a-InGaO (In:Ga = 1:1), O atom (bonded to 3 In; 1.54 Å from the defect) at interstitial H (charge -1; as a hydroxyl; nearest metals Ga at 2.3 Å, In at 2.5 Å, In at 2.7 Å, In at 2.7 Å and In at 2.9 Å) by DFT-r2SCAN (remark: such values missed their lab check; a learned potential made the glass; metals trap two of the electrons, and in HSE06 such forms are almost never as stable as charge +1) => oxygen-17 quadrupolar coupling C_Q 3.72 MHz, quadrupolar asymmetry parameter η_Q 0.66
gas-phase dissociative electron attachment e⁻ + Hacac → CH3C(O)CHC(CH2)OH⁻ + H, parent molecule: acetylacetone (enol) by CCSD(T)//ωB97X-D3(BJ) (remark: not checked against measurements) => thermochemical threshold E_th(0 K) 1.77 eV
amorphous WO3 surface bearing 4.1 OH groups per square nanometer, a model of the native oxide on W metal, full inhibitor layer of (dimethylamino)trimethylsilane (bound by SiMe3(NMe2) + H* → SiC3H9* + C2H7N), surface cell area 1.46 nm², 2.7 molecules nm⁻² by optB88-vdW//r2SCAN+rVV10 (remark: r2SCAN+rVV10 missed its lab check on layers' densities and losses; one patch of a glass that a learned potential made; sensitive to the site) => mean energy of reaction per molecule -1.06 eV, reaction energy for reinstating the most weakly bound molecule in the layer -0.64 eV
m-HfO2, substitutional F impurity at the O site paired with H in an interstitial position, lowest-energy structure taken separately for each charge by DFT-HSE06 (remark: its two charges lie on unlike sites or axes; it may have changed its form; not checked against measurements) => (0/-2) charge transition level above the VBM at -2% biaxial strain in the (001) plane 5.769 eV
the aqueous cleavage of the Si-F bond of Si(OSiH3)3-F (a cluster model of fluorinated SiO2) by acid hydrolysis with H3O⁺, 3 further explicit waters, etchant at 1 mol/L, associative path by r2SCAN-D4/SMD//B3LYP-D4 (remark: this method missed its lab check; probably too high, as the hydronium must stay beside the bond) => free energy of the pre-reaction complex with respect to the isolated reactants at 25 °C 44.2 kJ mol⁻¹, ΔG of TS1 for Si-O bond formation at 25 °C with respect to the separate reactants 77.3 kJ mol⁻¹, relative Gibbs energy of the intermediate adduct (25 °C, separated reactants taken as zero) 72.2 kJ mol⁻¹, ΔG_TS2 (Si-F breaking + 2 H transfers, T = 25 °C, relative to the free reactants) 103.1 kJ mol⁻¹, G_rel of the product complex (25 °C, reference: infinitely separated reactants) 61.5 kJ mol⁻¹
Cu(111) with an adatom, reaction Cu* + 2 Hhfac(g) → Cu(hfac)2(g) + H2(g) at the added Cu atom (originally bonded to 3 Cu), 1.37 nm² cell by RPBE//r2SCAN+rVV10 (remark: not checked against measurements) => overall reaction energy, normalized per atom removed 0.28 eV
gaseous GeClI2, name: chlorodiiodogermyl radical by binary-encounter-Bethe (BEB) theory on Hartree-Fock orbitals with an ωB97M-V threshold (remark: not checked against measurements) => maximum total electron ionization cross section σ_max 16.3 Å², position of the maximum in the electron ionisation cross-section 58 eV
gaseous Ge(guan)2, guan: N,N'-diisopropyl-2-dimethylamidoguanidinato by PBE0-D3(BJ) => dipole moment of the molecule, μ 2.01 D, HOMO level -5.26 eV, computed HOMO/LUMO gap, ΔE_H-L 4.98 eV, E_ZPE 1524.7 kJ mol⁻¹, standard entropy S° at 298 K 824 J/(mol K), ω of the strongest IR band (harmonic) 1596 cm^-1
Ti2N (P42/mnm), Al migration by the vacancy mechanism, on Ti's site, paired with a vacancy of Ti by DFT-r2SCAN (remark: not checked against measurements; activation energies built on it missed their lab check) => migration barrier in all three dimensions 2.42 eV, maximum saddle-point energy of the dopant-moving jumps, with the lowest dopant–vacancy pair as zero 0.97 eV
single gas-phase pair of neutral He and Ni atoms, lowest-lying state found, central collision (b = 0), energy in the centre-of-mass frame by scalar-relativistic LDA (remark: not checked against measurements) => minimum approach distance at an energy of 1 eV 1.206 Å, minimum approach distance at an energy of 3 eV 1.085 Å, minimum approach distance at an energy of 10 eV 0.915 Å, minimum approach distance at an energy of 30 eV 0.734 Å, minimum approach distance at an energy of 100 eV 0.524 Å, minimum approach distance at an energy of 300 eV 0.3609 Å
interstitial Cu in amorphous AlN, cell average, taking the minimum-energy configuration from each cell by r2SCAN+rVV10 on r2SCAN geometries (remark: not checked against measurements; a learned potential made the glass; a charge between them is left out, as it didn't stay on the guest) => charge-state transition level (+/−) referenced to the VBM 1.96 eV
formation of SiH3(NH2) and Si(OH)(NH2)(SiH3)2 from Si(NH2)(SiH3)2(NHSiH3) and H2O in aqueous solution, pure water as a continuum only, non-dissociated solutes at 1 mol/L by r2SCAN-D4/SMD//B3LYP-D4 (remark: checked against only a few measurements) => reaction Gibbs energy Δ_rG at 25 °C -38.2 kJ mol⁻¹
gaseous Ir(dmae), name: (2-dimethylaminoethoxo)iridium by PBE0-D3(BJ)//ωB97X-D3(BJ) (remark: not checked against measurements; a ground state's spin is unsure) => AEA 0.62 eV, VDE of the anion 0.96 eV
silanol-terminated alpha-cristobalite SiO2 (101) surface, 4.9 OH nm⁻², all single silanols, etch step (*CH2)2(*O)SiF + HF(g) + H2O(g) → (*CH2)(*O)SiF2 + *CH3 + H2O(g) (HF breaking the Si-C back bond, with H2O as the proton's relay; CH2 in place of two of the site's O neighbours), surface unit cell of 1.63 nm² by ωB97M-V//r2SCAN+rVV10 with a CCSD(T) cluster correction (remark: r2SCAN+rVV10 missed its lab check on barriers) => activation energy from the adsorbed state 2.42 eV, energy of the transition state relative to the isolated reactants 1.23 eV, activation energy of the reverse reaction, measured from the adsorbed products 2.70 eV
amorphous Al2O3 with 7.2 OH per nm², reaction O-H* + MoO2Cl2 → O-MoO2Cl* + HCl at a full inhibitor layer of methanethiol (bound by MeSH + OH* → CH3S* + H2O; 4.5 per nm²), less one molecule per cell,, 1.11 nm² cell, gas at 10 Pa by transition-state theory on HSE06-D3(BJ)//r2SCAN+rVV10 (remark: not checked against measurements; an unconfirmed saddle; one patch of a glass that a learned potential made; the slab has a lower form; with estimated vibrations) => log k (base 10, k in s⁻¹) for the surface reaction from the adsorbed state at 400 °C 1.4
charge-compensated wurtzite Al0.75Sc0.25N with 2.08% of the cation sites and 2.08% of the N sites vacant, σ = 0, monodomain, single SQS configuration, Al35Sc12N47 by DFT-HSE06 => e33 2.49 C/m², e31 -0.61 C/m², e15 -0.22 C/m², clamped-film piezoelectric coefficient e31,f -2.02 C/m²
wurtzite AlN, substitutional S impurity at the N site paired with a N self-interstitial, charge 0, atom: N with 1 S at 1.67 Å and 3 Al at 1.80 to 2.10 Å, 1.7 Å from the defect by PBEsol ΔSCF on r2SCAN geometries (remark: such values missed their lab check; less sure, as charge may have moved towards the hole) => N 1s core-level shift (CLS) referenced to the ideal bulk crystal -0.09 eV
an O vacancy near the interface of nitrided SiO2 on the polar faces of 4H-SiC, 5.5 Å into the amorphous SiO2 from interface 1, the Si face, (0001), of 4H-SiC against nitrided SiO2, at a site bonded to 2 Si by DFT-HSE06 (remark: one site in one model; one charge is only metastable; not converged with the cell's size; this method missed its lab check) => Fermi level above the 4H-SiC VBM at which charge states +1 and 0 have equal formation energy -0.55 eV, E_C − E(+1/0) for 4H-SiC 3.68 eV, E_t − E_v (+1/0), a-SiO2 1.96 eV, E_c − E(+1/0), amorphous SiO2 5.51 eV
reaction Ru(tmm)(CO)3(g) + SiH3N(CH3)2(g) → RuSi(s) + CH3NCH2(g) + 4/3 CH3CCH(g) + 3 CO(g) + 7/3 H2(g), tmm: trimethylenemethane by CCSD(T) with measured sublimation enthalpies and rev-vdW-DF2's formation energy of the solid => heat of reaction at 298 K (ΔH) 3.09 eV
Ti cluster with 3 atoms on Mo(110), putative global minimum, unreacted with the surface by DFT-PBEsol (remark: the same calculation in r2SCAN+rVV10 missed its lab check) => energy released per atom when isolated adatoms aggregate into the cluster (positive if exothermic) 0.32 eV, detachment energy of one atom to an isolated adatom 0.57 eV, per-atom energy with the bulk metal as zero -0.14 eV, average binding energy per atom of the supported cluster, free-atom reference (positive = bound) 5.97 eV
F on O's site in amorphous InGaZnO4, at an O site originally bonded to In at 2.06 Å, Zn at 2.16 Å, In at 2.21 Å, In at 2.24 Å, Fermi level at the conduction band minimum, against ½F2 and ½O2 by DD-PBE0 (remark: a learned potential made the glass; not checked against measurements; one site in one model; includes a lasting rearrangement of the glass) => energy of formation for charge state -1 1.39 eV
the gas-phase dissociative ionization e⁻ + InF2Br → InF2 + Br⁺ + 2 e⁻ by ωB97M-V//ωB97X-D3(BJ) (remark: not checked against measurements) => thermochemical threshold E_th(0 K) 14.78 eV
gas-phase reaction Si(allyl)F3 → SiF3 + allyl by CCSD(T)//PBE0-D3(BJ) (remark: not checked against measurements; the program warned about an electronic state) => ΔH_diss(298 K) of the bond 354.7 kJ mol⁻¹
the aqueous oxidation of the Si-Ge bond of SiH2(GeH3)-GeH3 (a cluster model of SiGe) by ClO⁻, 3 further explicit waters, etchant at 1 mol/L, multistep oxidation by ωB97M-V/C-PCM//B3LYP-D4 (remark: this method missed its lab check) => free energy of the pre-reaction complex with respect to the isolated reactants at 25 °C 43.0 kJ mol⁻¹, ΔG of TS1 for Si-O bond formation at 25 °C with respect to the separate reactants 43.3 kJ mol⁻¹, relative Gibbs energy of the intermediate adduct (25 °C, separated reactants taken as zero) 37.1 kJ mol⁻¹, Gibbs energy of the second transition state relative to the separated reactants (Ge-O forms, Si-Ge breaks and O-Cl breaks, 25 °C) 55.0 kJ/mol, G_rel of the product complex (25 °C, reference: infinitely separated reactants) -369.3 kJ mol⁻¹